Computed values

Crystal	Space group	System	Theory	Remark	Result
ordered Hf0.5Zr0.5O2	Pc, No. 7	N on the O site adjacent to N on the O site, polar orthorhombic phase, Hf and Zr in alternate (001) planes, charge +1, spin 1/2, on the O site with 1 Hf and 2 Zr at a mean 2.11 Å and the O site with 1 Hf and 2 Zr at a mean 2.11 Å, about C1 symmetry, nucleus: Hf with 6 O at 2.04 to 2.25 Å and 1 N at 2.34 Å, 3.18 Å from the atom with the most spin	r2SCAN on HSE06 geometries	-	spin-up minus spin-down electron count in the atom's Voronoi cell 0.036 electrons
baddeleyite-type hafnia	-	Rh on the Hf site, charge +1, spin 1, about C1 symmetry, nucleus: Rh with 6 O at 1.84 to 2.14 Å, part of the defect and with the most spin	DD-PBE0 on HSE06 geometries	-	spin-up minus spin-down electron count in the atom's Voronoi cell 1.136 electrons
4H-silicon carbide	-	interstitial N atom adjacent to Ti on the Si site, 4H polytype, charge +2, spin 1/2, on the quasi-cubic site of Si, about Cs symmetry, nucleus: Ti with 5 C at 1.96 to 2.79 Å, 1 N at 2.15 Å and 2 Si at 2.64 Å, part of the defect, 2.15 Å from the atom with the most spin	HSE06	-	spin-up minus spin-down electron count in the atom's Voronoi cell -0.007 electrons; s contribution to the site's PAW-sphere spin magnetisation -0.001 electrons; d-projected spin magnetization within the atom's PAW sphere -0.004 electrons
diamond cubic silicon	-	interstitial N atom adjacent to a substitutional Bi atom, charge +1, spin 1/2, about Cs symmetry, nucleus: Si with 1 N at 1.76 Å and 3 Si at 2.33 to 2.41 Å, 3.08 Å from the atom with the most spin	PBEsol on HSE06 geometries	sensitive to the k-mesh	spin-up minus spin-down electron count in the atom's Voronoi cell 0.024 electrons